Calculated properties

Task: estimate the r2SCAN result for Ag2BaMg9 (I41/amd).
Answer: bandwidth of hyperbolic dispersion 0.00 eV and absorptive part ε_2 of the interband dielectric function averaged from 800 to 2500 nm 54